{"compound": "polar orthorhombic (Pca21) Hf0.5Zr0.5O2 with Ti on 12.5% of the cation sites", "system": "(111) film at +2% biaxial strain, one quasi-random Hf14Zr14Ti4O64 cell, single domain, axis 1 the long one and 3 along the polarization as counted from fluorite", "method": "r2SCAN meta-GGA", "remark": "not checked against measurements", "elastic constant C44 [GPa]": 75, "elastic constant C55 [GPa]": 9, "elastic constant C66 [GPa]": 81}
{"compound": "wurtzite AlN", "space_group": "P63mc", "system": "Zr on Al's site next to Zr on Al's site, in its lowest form at each charge", "method": "DD-r²SCAN", "remark": "the spin is unsure; not checked against measurements", "transition level above valence band (0/-1) [eV]": 5.38, "pressure coefficient of the transition level's height above the valence band (0/-1) [meV/GPa]": 6, "pressure coefficient of the transition level's depth below the conduction band (0/-1) [meV/GPa]": 37}
{"compound": "amorphous InGaZnO_x (In/Ga/Zn molar ratio 3/1/2)", "system": "O atom (bonded to 2 In and 2 Zn; 2.67 Å from the defect) at an O vacancy (charge 0; the missing O was bonded to 3 In and 1 Ga; nearest metals In at 1.9 Å, In at 2.1 Å, In at 2.3 Å, Ga at 2.9 Å and Zn at 3.3 Å)", "method": "HSE06 on r²SCAN geometries", "remark": "such values missed their lab check; a learned potential made the glass", "quadrupole coupling C_Q of ¹⁷O [MHz]": 2.41}
{"compound": "the transition state of the gas-phase ligand exchange W(CH3)6 + SiH2Cl2 → W(CH3)5Cl + SiH2ClCH3", "system": "singlet path", "method": "ωB97X-D3(BJ)", "W-C distance (breaking bond) [Å]": 2.58, "W-C Mayer bond order (breaking bond)": 0.43, "Si-Cl distance (breaking bond) [Å]": 2.17, "Si-Cl Mayer bond order (breaking bond)": 0.78, "W-Cl distance (forming bond) [Å]": 2.60, "W-Cl Mayer bond order (forming bond)": 0.52}
{"compound": "Mn substituting for Si at the coincidence interface of tetragonal WSi2(110) with Si-terminated 3C-SiC(111)", "system": "one solute atom per 0.71 nm², matched at 4:9 surface cells, rotated by 0.2°, SiC strained by -1.7% and -2.5%", "method": "RPBE", "remark": "the same calculation in r2SCAN missed its lab check; an idealized interface, with no sites tried inside the SiC; includes a transfer of charge that parted faces wouldn't have", "Rice-Wang change in the work of separation per solute atom (negative if embrittling) (solute on the SiC fracture surface) [eV]": 0.81}
{"compound": "an S vacancy with added N near the interface of amorphous HfO2 on monolayer MoS2", "system": "1.5 Å into the monolayer MoS2 from interface 1", "method": "HISS", "remark": "one site in one model; not checked against measurements", "passivation reaction energy (negative if exothermic) exchanging atoms with N2 molecules (Fermi level at mid-gap of monolayer MoS2) [eV]": -0.89, "passivation reaction energy (negative if exothermic) from NH3, releasing 3/2 H2 (Fermi level at mid-gap of monolayer MoS2) [eV]": 0.34}
{"compound": "amorphous Ga-Zn mixed oxide with a molar Ga-to-Zn ratio of 5:1", "system": "Ga atom (neighbours O at 1.87, 1.94, 1.98 and 2.08 Å; H at 1.65 Å; nearest metal Ga at 2.98 Å; 1.65 Å from the defect) at an O vacancy holding one H (charge 0; as H on metal; the missing O was bonded to 3 Ga; nearest metals Ga at 1.8 Å, Ga at 1.9 Å, Ga at 2.5 Å, Ga at 3.0 Å and Zn at 3.0 Å)", "method": "LAK on r²SCAN geometries", "remark": "not checked against measurements; a learned potential made the glass; the isotropic part lacks core polarization; this form is never the stable one in HSE06", "isotropic ⁶⁹Ga hyperfine coupling [MHz]": 425, "principal ⁶⁹Ga hyperfine value (smallest in size) [MHz]": 410, "principal ⁶⁹Ga hyperfine value (middle in size) [MHz]": 411, "principal ⁶⁹Ga hyperfine value (largest in size) [MHz]": 455}
{"compound": "BP", "space_group": "F4̄3m", "system": "calcium on a boron site at a coherent twin boundary (CTB) on (111), rotational twin, defect charge q = -1", "method": "HSE06 on r²SCAN geometries (VASP)", "remark": "not checked against measurements; uncertain by about 0.005 eV from the potential step across the fault", "segregation energy (on the site nearest the fault plane, negative if bound, from the side of the polar fault on which the guest's energy is lower) [eV]": -0.038, "segregation energy (on the lowest site near the fault, negative if bound, from the side of the polar fault on which the guest's energy is lower) [eV]": -0.493}
{"compound": "*NH₃ → *NH₂ + *H on NH*-precovered Mo(321), 14.4 NH* nm⁻²", "system": "slab area 1.11 × 10⁻¹⁴ cm² per cell", "method": "rev-vdW-DF2", "remark": "the search may have missed a lower arrangement of the layer", "N-H distance in the transition state (breaking bond) [Å]": 1.32, "magnitude of the transition state's imaginary frequency (rigid slab) [cm-1]": 1214, "net Bader charge on the adsorbate in the transition state [e]": -0.25, "zero-point correction to the forward barrier [eV]": -0.14}
{"compound": "amorphous MgSiO3", "system": "reaction Mg-O + NH3 → Mg-NH2 + H-O of one molecule with one Mg-O bond, at one 1.88 Å bond picked for a low product, with the attacked Mg bonded to 4 O, and the leaving O to 1 Si and 2 Mg at angles of 118° and 119° to the bond, with the molecule beside it, before it reacts", "method": "r²SCAN+rVV10", "remark": "a learned potential made the glass; other bonds change too", "distance from the attacked Mg to the leaving O [Å]": 1.95, "distance from the attacked Mg to the molecule's N [Å]": 2.16, "distance from the molecule's N to the transferred H [Å]": 1.02, "distance from the leaving O to the transferred H [Å]": 4.02}
{"compound": "zircon-type HfSiO₄", "system": "Y–B complex (Y(Hf)–B(Si)), charge state 0", "method": "r2SCAN meta-GGA", "Bader charge of O (mean over 2 atoms 3.0 Å from the defect's centre) [e]": -1.51, "Bader charge of O (one atom 3.9 Å from the defect's centre) [e]": -1.50, "Bader charge of Hf (one atom 3.9 Å from the defect's centre) [e]": 2.73, "Bader charge of O (one atom 4.1 Å from the defect's centre) [e]": -1.50, "Bader charge of Si (one atom 4.3 Å from the defect's centre) [e]": 3.19, "Bader charge of O (one atom 4.7 Å from the defect's centre) [e]": -1.48}
{"compound": "interstitial H in amorphous Al-Sn-Zn oxide (Al:Sn:Zn = 1:2:4)", "system": "mean over sites", "method": "DD-PBE0 + transition-state theory with r²SCAN prefactors", "remark": "a learned potential made the glass; not checked against measurements; in r2SCAN it would probably ionise first at some sites; leaves out hops that are too fast for the theory, which lowers the mean", "log10 of the lowest-barrier hop's rate per second (charge -1, H moves among the metals, at 100 °C)": 2.3, "log10 of the lowest-barrier hop's rate per second (charge -1, H moves among the metals, at 250 °C)": 5.4, "log10 of the lowest-barrier hop's rate per second (charge -1, H moves among the metals, at 400 °C)": 7.1}
{"compound": "surface reaction WF₆(ads) + Al(ads) → WF₅(ads) + AlF(ads) on W(110)", "method": "rev-vdW-DF2", "remark": "this method missed its lab check; an adsorbed state has a lower form, perhaps behind a barrier; the saddle is only one stage's, and another may be higher; DFT didn't follow the whole path", "activation barrier from the separately adsorbed reactants [eV]": 0.24}
{"compound": "c-Si", "system": "S–In complex (S(Si)–In(Si)), charge 0, spin 1/2, about C3v symmetry, nucleus: Si with 4 Si at 2.36 to 2.37 Å, 5.87 Å from the atom with the most spin, mean of 6 alike", "method": "HSE06 hybrid DFT", "remark": "probably depends on the cell's size; the isotropic part lacks core polarization", "isotropic ²⁹Si hyperfine coupling a [MHz]": -19.5, "axial ²⁹Si hyperfine coupling b (A∥ = a + 2b) [MHz]": -0.57}
{"compound": "amorphous Ga-Zn mixed oxide with a molar Ga-to-Zn ratio of 1:1", "system": "Zn atom (bonded to 4 O at 1.90 to 2.04 Å), quenched, defect-free, sample ID 4", "method": "r2SCAN meta-GGA", "remark": "such values missed their lab check; a learned potential made the glass", "quadrupole coupling C_Q of ⁶⁷Zn [MHz]": 23.4, "field-gradient asymmetry η": 0.51}
{"compound": "Ti(CH₃)Cl₃* + Si* → SiCl* + Ti(CH₃)Cl₂* on Ti₅Si₃(0001) (mixed Si/Ti termination)", "method": "r²SCAN+rVV10//rev-vdW-DF2", "remark": "the same calculation in rev-vdW-DF2 missed its lab check; run without spin, with rev-vdW-DF2's change with spin added; the program warned about an electronic state; the barrier may be too low, as DFT didn't follow the whole path", "activation barrier from the separately adsorbed reactants [eV]": 0.98}
{"compound": "S-for-Si substitution at one site in the top plane of the Si-terminated C49-TiSi₂(021) surface", "system": "a < c < b setting", "method": "r²SCAN+rVV10 on rescaled rev-vdW-DF2 geometries", "remark": "the same calculation in rev-vdW-DF2 missed its lab check on pure metals; the real surface would probably be partly covered by its own adatoms", "substitution energy (S taken from gaseous H2S minus H2, Si returned to solid Si) [eV]": -1.70, "segregation energy (from the like site 5.4 Å deep, negative if this site is favored) [eV]": -2.08}
{"compound": "amorphous In-Ga-Zn oxide (In:Ga:Zn = 4:1:1)", "system": "O atom (bonded to 2 In and 1 Ga; 2.70 Å from the defect) at an O vacancy with one H 2.5 Å away (charge -1; as H on metal; the missing O was bonded to 4 In; the metals nearest to the vacant site are In at 1.9 Å, In at 2.0 Å, In at 2.0 Å, In at 2.4 Å and In at 3.7 Å)", "method": "r2SCAN meta-GGA", "remark": "not checked against measurements; a learned potential made the glass; the structure isn't a minimum in HSE06; it may ionize in a larger cell; metals trap two of the electrons, and in HSE06 such forms are almost never as stable as charge +1; includes a lasting rearrangement of the glass; without the cell's charged background, about 0.2 eV higher per unit of positive charge; with the core hole its sign may differ", "initial-state O 1s binding-energy shift (relative to its element's mean in the defect-free film) [eV]": 0.16, "initial-state O 1s binding-energy shift (relative to the same atom without the defect) [eV]": 0.00}
{"compound": "hydroxylated rutile SnO₂(110) (OH_t 4.7 nm⁻², OH_br 4.7 nm⁻²)", "system": "adsorbed product of the step O-H* + O-ZnEt* → (O)2Zn* + C2H6 (earlier: ZnEt2 binds at O-H and loses Et as C2H6), surface coverage 0.78 nm⁻²", "method": "r²SCAN on r²SCAN+rVV10 geometries", "remark": "the product may have lower forms", "shift of the vacuum level by the adsorbate (relative to the adsorbate-free surface) [eV]": -0.38}
{"compound": "initially bare TiN(100), after 2.8 exchanges per nm² of N for 3 Cl", "system": "one impact of a neutral 25 eV Ar atom, incident along the normal, aimed at a point 0.1 Å from the highest Ti atom, on a line that passes 0.10 Å from Ti at the top and 0.09 Å from N 1.9 Å below the top, slab at 0 K, depths below the host's highest atom, negative above it", "method": "r²SCAN molecular dynamics", "remark": "one trajectory, not a mean", "gain in potential energy (at 48.5 fs) [eV]": 14.12, "gain in potential energy (at 64.8 fs) [eV]": 13.47, "gain in potential energy (at 81.5 fs) [eV]": 13.67, "gain in potential energy (at 98.2 fs) [eV]": 10.49, "gain in potential energy (at 115.1 fs) [eV]": 11.16, "gain in potential energy (at 131.9 fs) [eV]": 10.10}
{"compound": "hydroxylated α-Al2O3(0001), with 15.3 bridging OH per nm²", "system": "adsorbed product of the step O-H* + O-TaCl4* → (O)2TaCl3* + HCl (earlier: TaCl5 binds at O-H and loses Cl as HCl), coverage 0.73 per nm²", "method": "r²SCAN on r²SCAN+rVV10 geometries", "remark": "the product may have lower forms", "shift of the vacuum level by the adsorbate (relative to the adsorbate-free surface) [eV]": 1.43}
{"compound": "a-TiSi₂O₆", "system": "one CO2 molecule, most stable site in a single supercell, center 2.62 Å from the nearest unperturbed host atom, shortest guest–host distance d(O–Ti) = 2.28 Å", "method": "r²SCAN on r²SCAN+rVV10 geometries", "remark": "not checked against measurements; a learned potential made the glass; bonds of the glass change; for the intact gas, which may also react with the glass; counted from a lower form of the glass", "solution energy (from the free gas, negative if bound) [eV]": 0.01}
{"compound": "wurtzite ZnO", "space_group": "P6₃mc", "system": "S at the O position (S(O)), zero net charge", "method": "PBEsol (partly with r²SCAN force constants) + T-matrix", "remark": "not checked against measurements", "lowest resonant phonon-scattering frequency (sharp or broad, from the scattering phase shifts) [THz]": 2.5}
{"compound": "β-Si3N4(0001) with 6.0 NH2 and 6.0 NH per nm²", "system": "band of the C-C stretch of CH bonded to two C and Ru (mixed with the bend of CH bonded to two C and Ru; the higher in wavenumber of 2 such; 2 modes per cell) at the reacting site after the step N-H* + RuCp2 → N-Ru(C5H5)* + CpH, 1.5 nm² cell", "method": "HSE06-D3(BJ)", "remark": "the product may have lower forms", "mean length of the stretching bonds [Å]": 1.429}